Computed values

Calculations on Mo(NH₂)F₄* → Mo(HF)(NH)F₃* on the Mo/N-terminated β-Mo₂N(001) surface with harmonic transition-state theory on r²SCAN+rVV10//rev-vdW-DF2 (remark: the same calculation in rev-vdW-DF2 missed its lab check on barriers; may include the slab's own magnetism) yield a log10 of the forward rate constant in s⁻¹ (200 °C) of -3.0, a log10 of the forward rate constant in s⁻¹ (300 °C) of -0.2, a log10 of the forward rate constant in s⁻¹ (400 °C) of 1.8 and a log10 of the backward rate constant in s⁻¹ (300 °C) of 10.9. With harmonic transition-state theory on rev-vdW-DF2, we obtain for the reaction CHCHCHC* → CCHCHC* + H* on W(110) (remark: this method missed its lab check on barriers) a log10 of the forward rate constant in s⁻¹ (200 °C) of 7.5, a log10 of the forward rate constant in s⁻¹ (300 °C) of 8.5, a log10 of the forward rate constant in s⁻¹ (400 °C) of 9.2 and a log10 of the backward rate constant in s⁻¹ (300 °C, per site at unit coverages) of 4.7. Calculations on the reaction MoO2Cl2* → MoOCl2* + O* on Mo(110) precovered with 10.7 O per nm² (1.12 nm² cell) with harmonic transition-state theory on optB88-vdW//rev-vdW-DF2 (remark: the same calculation in rev-vdW-DF2 missed its lab check on clean surfaces' barriers; the layer rearranges into a higher form than its reference, and a lower one may exist; an adsorbed state may be short-lived; it may split as it lands; the layer has a lower arrangement that the search missed; the barrier may be far too high, as the path may not begin at the reactant's lowest pose; may be too fast, as any rise to the separated fragments isn't counted) yield a log10 of the forward rate constant in s⁻¹ (200 °C) of 6.7, a log10 of the forward rate constant in s⁻¹ (300 °C) of 7.7 and a log10 of the forward rate constant in s⁻¹ (400 °C) of 8.5. With harmonic transition-state theory on r²SCAN+rVV10//rev-vdW-DF2, we obtain for breakdown of CH₂C(C)CC already adsorbed on ruthenium (0001) into CH₂CCC* and adsorbed C (remark: the same calculation in rev-vdW-DF2 missed its lab check on barriers) a log10 of the forward rate constant in s⁻¹ (200 °C) of -0.6, a log10 of the forward rate constant in s⁻¹ (300 °C) of 1.9, a log10 of the forward rate constant in s⁻¹ (400 °C) of 3.7 and a log10 of the backward rate constant in s⁻¹ (300 °C, per site at unit coverages) of -0.9. Calculations on the reaction Co(iPr-amd)2* → Co(CH3CH(CH3)NC(CH2)NCH(CH3)CH3)(iPr-amd)* + H* on Si-terminated CoSi2(111) (iPr-amd: N,N'-diisopropylacetamidinate) with harmonic transition-state theory on RPBE//rev-vdW-DF2 (remark: may be bound too weakly, as this method favours another spin; the reactant is unbound in this method, so this means little) yield a log10 of the forward rate constant in s⁻¹ (200 °C) of 3.4, a log10 of the forward rate constant in s⁻¹ (300 °C) of 5.0 and a log10 of the forward rate constant in s⁻¹ (400 °C) of 6.1. Calculations on the reaction RhCp(CO)2* + H* → Rh(CO)2* + CpH* on Rh(111) with harmonic transition-state theory on r²SCAN+rVV10//rev-vdW-DF2 (remark: the same calculation in rev-vdW-DF2 missed its lab check on barriers; the path may rise further; only an estimate, as no saddle converged; the slab's lower magnetic state isn't used) yield a log10 of the forward rate constant in s⁻¹ (200 °C, per site at unit coverages) of 8.2, a log10 of the forward rate constant in s⁻¹ (300 °C, per site at unit coverages) of 8.9, a log10 of the forward rate constant in s⁻¹ (400 °C, per site at unit coverages) of 9.4 and a log10 of the backward rate constant in s⁻¹ (300 °C, per site at unit coverages) of 7.8. Calculations on the reaction Ti(CH3CH(CH3)O)2(NH3)* → Ti(CH3CH(CH3)O)(NH3)* + CH3CH(CH3)O* on N/Ti-terminated TiN(100) with harmonic transition-state theory on RPBE//rev-vdW-DF2 yield a log10 of the forward rate constant in s⁻¹ (200 °C) of -1.4, a log10 of the forward rate constant in s⁻¹ (300 °C) of 0.9, a log10 of the forward rate constant in s⁻¹ (400 °C) of 2.6 and a log10 of the backward rate constant in s⁻¹ (300 °C, per site at unit coverages) of 11.2. With harmonic transition-state theory on rev-vdW-DF2, we obtain for dissociation of adsorbed SiCl₃OC(CH₃)(CHC(CH₃)(O)) into adsorbed acetylacetonate (acac) and adsorbed SiCl₃ on the Co/Si-terminated (100) surface of CoSi (acac: acetylacetonate) (remark: this method missed its lab check on barriers; a lower, chelated state may have been missed; only an estimate, as no saddle converged) a log10 of the forward rate constant in s⁻¹ (200 °C) of 6.7, a log10 of the forward rate constant in s⁻¹ (300 °C) of 7.9 and a log10 of the forward rate constant in s⁻¹ (400 °C) of 8.7. Calculations on the dissociation of adsorbed CH₂NH into adsorbed CH₂N and H on Cu(111) with harmonic transition-state theory on RPBE//rev-vdW-DF2 yield a log10 of the forward rate constant in s⁻¹ (200 °C) of -0.9, a log10 of the forward rate constant in s⁻¹ (300 °C) of 1.5, a log10 of the forward rate constant in s⁻¹ (400 °C) of 3.1, a log10 of the backward rate constant in s⁻¹ (300 °C, per site at unit coverages) of 4.6 and a log10 of the reaction probability per collision from the gas (300 °C) of -13.5. With harmonic transition-state theory on rev-vdW-DF2, we obtain for the surface reaction CHCHCHCHC(CH)O* + O* ⟶ CHCHCHCHC(C)O* + OH* on the Ir(211) slab (remark: this method missed its lab check on barriers) a log10 of the forward rate constant in s⁻¹ (200 °C, per site at unit coverages) of -2.2, a log10 of the forward rate constant in s⁻¹ (300 °C, per site at unit coverages) of 0.5, a log10 of the forward rate constant in s⁻¹ (400 °C, per site at unit coverages) of 2.4 and a log10 of the backward rate constant in s⁻¹ (300 °C, per site at unit coverages) of 0.5. With harmonic transition-state theory on RPBE//rev-vdW-DF2, we obtain for Cl abstraction from Cp2ScCl* by Al(C₂H₅)₂* yielding Cp2Sc* and Al(C₂H₅)₂Cl* on the Al/Sc termination of Al₃Sc(111) (remark: the path may rise further; only an estimate, as no saddle converged) a log10 of the forward rate constant in s⁻¹ (200 °C, per site at unit coverages) of -1.4, a log10 of the forward rate constant in s⁻¹ (300 °C, per site at unit coverages) of 0.8, a log10 of the forward rate constant in s⁻¹ (400 °C, per site at unit coverages) of 2.3 and a log10 of the backward rate constant in s⁻¹ (300 °C, per site at unit coverages) of 5.4. Calculations on the reaction AlFI* → AlF* + I* on Al/Rh-terminated RhAl(110) with harmonic transition-state theory on RPBE//rev-vdW-DF2 (remark: a pose with a barely broken bond is lower; DFT didn't follow the whole path) yield a log10 of the forward rate constant in s⁻¹ (200 °C) of 12.0, a log10 of the forward rate constant in s⁻¹ (300 °C) of 12.0 and a log10 of the forward rate constant in s⁻¹ (400 °C) of 12.1.